Calculated properties

Q: What does PBE+U give for GdRuGeSi (space group Immm)?
A: The net magnetic moment is 0.0 μB/atom.

Q: What does PBEsol give for SrCo2 (space group No. 227)?
A: The net magnetic moment is 0.8 μB/atom.

Task: estimate the PBE result for PbFe2SnO6 (space group No. 225).
Answer: net magnetic moment 0.7 μB/atom

Task: estimate the r²SCAN result for MoVS3Te (space group P3m1).
Answer: net magnetic moment 0.1 μB/atom

Q: What does r²SCAN give for CrSe2 (space group P-3m1) (+0.75% biaxial strain in the (0001) plane)?
A: The net magnetic moment is 0.8 μB/atom.

Q: What does PBEsol give for SrLa2FeO6 (space group No. 148)?
A: The net magnetic moment is 0.2 μB/atom.

Task: estimate the PBEsol result for spinel CoCr2O4 (space group Fd-3m) (-2.4% biaxial strain in the (001) plane, other dimensions held).
Answer: net magnetic moment 1.3 μB/atom
Measurements on unstrained CoCr2O4 (spinel, Fd-3m) find a saturation moment per atom of 0.0257 μB.

Q: What does LDA give for a sheet of Zr2WVSe8?
A: The net magnetic moment is 0.1 μB/atom.